Compound  Space group  System  Method  Remark  Result
GB diffusion of Ag in the Σ5 (210)[001] symmetric tilt GB of fcc Ir  -  -  PBEsol  the same calculation in r2SCAN missed its lab check  Ag_Ir–V_Ir pair migration barrier along [001] 2.24 eV; Ag_Ir–V_Ir pair migration barrier along [12̄0] 2.35 eV; silver interstitial or interstitialcy migration barrier in the [001] direction 1.92 eV; silver interstitial or interstitialcy migration barrier in the [12̄0] direction 2.65 eV
monoclinic HfO₂  P2₁/c  Rh atom occupying a Hf lattice site, charge +1, spin 1, about C1 symmetry, nucleus: Rh with 6 O at 1.84 to 2.14 Å, part of the defect and with the most spin  PBEsol on HSE06 geometries  transition-metal guests' couplings missed their lab check; the orbital term is left out, and may be large  ¹⁰³Rh isotropic hyperfine coupling constant A_iso 23.4 MHz; anisotropic ¹⁰³Rh hyperfine constant b (A∥ = a + 2b) -9.53 MHz
unterminated rutile TiO₂(110)  -  recoil ejection of Ti from the surface, kick along the outward normal to the Ti atom, which has 5 Ti-O bonds to the surface and lies 1.44 Å below the highest atom, 1.15 nm² cell at 0 K, one trajectory after a recoil of 27.24 eV  r²SCAN molecular dynamics  -  Ti restoring force (t = 5.21 fs) 4.10 eV/Å; Ti restoring force (t = 10.64 fs) 6.84 eV/Å; Ti restoring force (t = 15.49 fs) 9.54 eV/Å; Ti restoring force (t = 22.06 fs) 8.73 eV/Å; Ti restoring force (t = 28.35 fs) 5.59 eV/Å; Ti restoring force (t = 36.95 fs) 5.32 eV/Å
gas-phase reaction Al(CH₃)F₂ + HF → AlF₃ + CH₄  -  -  r²SCAN-D4//ωB97X-D3(BJ)  the same calculation in ωB97M-V missed its lab check on activation energies  activation enthalpy at 298 K relative to the separated reactants on the singlet surface -40.8 kJ mol⁻¹
HCOOH* → COOH* + H* on EtCp-precovered Ru(101̄5) (1.8 EtCp/nm²)  -  1.69 nm² cell  r²SCAN+rVV10//rev-vdW-DF2  the same calculation in rev-vdW-DF2 missed its lab check on clean surfaces' barriers; an adsorbed state may be short-lived; the saddle is mainly another motion than the bond's breaking  activation energy (Ea) relative to the adsorbed reactant state 0.16 eV
amorphous Ga-Zn mixed oxide with a molar Ga-to-Zn ratio of 1:2  -  Ga atom (bonded to 4 O; 2.72 Å from the defect) at interstitial H (charge -1; as a hydroxyl; nearest metals Zn at 2.5 Å, Zn at 2.6 Å, Ga at 2.7 Å, Zn at 2.7 Å and Ga at 2.7 Å)  LAK on r²SCAN geometries  such values missed their lab check; a learned potential made the glass; metals trap two of the electrons, and in HSE06 such forms are almost never as stable as charge +1; includes a lasting rearrangement of the glass  nuclear quadrupole coupling constant C_Q of ⁷¹Ga 19.0 MHz
amorphous SiO2 with 4.1 F per nm²  -  etch step (*O)3SiF + FNO(g) → (*O)2SiF2 + *ONO (FNO breaking the Si-O back bond), at the Si that starts bonded to F at 1.56, O at 1.61, O at 1.62 and O at 1.64 Å, whose 1.64 Å bond breaks, 1.45 nm² cell  r²SCAN+rVV10  one patch of a glass that a learned potential made; one site of one small amorphous model; the surface is metastable, as it has a lower form  r(Si–F) (newly formed bond, product) 1.57 Å; r(O–N) (newly formed bond, product) 1.55 Å
gaseous NF2Br  -  name: bromodifluoroamine  binary-encounter-Bethe (BEB) theory on G0W0 levels//ωB97X-D3(BJ)  this method missed its lab check  peak electron-impact total ionization cross section (TICS) 7.73 Å²
orthorhombic Hf₀.₅Zr₀.₅O₂ slab between the (111) surfaces of two TiN electrodes  -  Ti atom (bonded to 3 N at 2.09 to 2.13 Å and 2 O at 2.11 to 2.27 Å; bonded to the added O; in the electrode's outer plane that the polarization points towards) at interstitial O (1.4 Å outside the electrode's outer plane that the polarization points towards) in a stack  LAK ΔSCF on r²SCAN geometries  atoms' shifts narrowly missed their lab check; one small model of the interface; the stack's own moments are left out  EB(Ti 2p, with defect) − EB(Ti 2p, same atom without defect) 0.19 eV
wurtzite AlN  -  S–Ti defect pair (S_{N}–Ti_{Al}), charge 0, spin 1, about C3v symmetry, nucleus: Al with 4 N at 1.84 to 1.91 Å, 3.19 Å from the atom with the most spin, mean of 6 alike  DD-PBE0 on HSE06 geometries  -  quadrupole coupling constant CQ(²⁷Al) -4.10 MHz; Voronoi spin population of the atom 0.011 electrons
amorphous In-Zn mixed oxide with a molar In-to-Zn ratio of 1:2  -  O atom (bonded to 2 In and 2 Zn; 2.72 Å from the defect) at interstitial H (charge -1; as H on metal; nearest metals In at 1.9 Å, Zn at 2.0 Å, In at 2.2 Å, In at 3.2 Å and In at 3.2 Å)  HSE06 on r²SCAN geometries  such values missed their lab check; a learned potential made the glass; usually not the lowest form at this charge  ¹⁷O quadrupole coupling C_Q (eQV_zz/h) 2.95 MHz
amorphous Ga-Zn mixed oxide with a molar Ga-to-Zn ratio of 1:5  -  nearest metal to an H on metal at an O vacancy holding two H (charge +2)  r²SCAN ΔSCF  not checked against measurements; a learned potential made the glass; without the cell's charged background, about 0.2 eV higher per unit of positive charge; some sites include a lasting rearrangement of the glass  average Ga 2p binding energy shift for 4 sites occupied by Ga, with respect to the Ga average in the defect-free film 0.30 eV; Ga 2p BE shift vs. the defect-free film's Ga mean (lowest of 4 Ga sites) 0.13 eV; ΔBE(Ga 2p) relative to the Ga mean in the defect-free film (max of 4 Ga sites) 0.45 eV
gas-phase ion-pair formation e⁻ + TeMe(NiPr2) → TeMe⁻ + NiPr2⁺ (rearranged) + e⁻  -  -  ωB97M-V//ωB97X-D3(BJ)  not checked against measurements  reaction threshold energy from thermochemistry at 0 K 4.64 eV
the gas-phase ion-pair formation e⁻ + TeH(hmds) → TeH⁻ + hmds⁺ (rearranged) + e⁻  -  hmds: bis(trimethylsilyl)amido  B2GP-PLYP-D3(BJ)//ωB97X-D3(BJ)  not checked against measurements  reaction threshold energy from thermochemistry at 0 K 6.00 eV
amorphous Ga-Zn mixed oxide with a molar Ga-to-Zn ratio of 1:1  -  Zn atom (bonded to 4 O; 2.87 Å from the defect) at interstitial H (charge -1; as a hydroxyl; nearest metals Zn at 2.3 Å, Zn at 2.5 Å, Zn at 2.6 Å, Zn at 2.6 Å and Ga at 2.8 Å)  r2SCAN  such values missed their lab check; a learned potential made the glass; metals trap two of the electrons  C_Q (e²qQ/h) of ⁶⁷Zn 9.9 MHz; η (EFG) 0.74
amorphous In-Zn mixed oxide with a molar In-to-Zn ratio of 2:1  -  Zn atom (bonded to 4 O at 1.98 to 2.02 Å), defect-free, quenched sample 6  HSE06 on r²SCAN geometries  such values missed their lab check; a learned potential made the glass  C_Q (e²qQ/h) of ⁶⁷Zn 21.2 MHz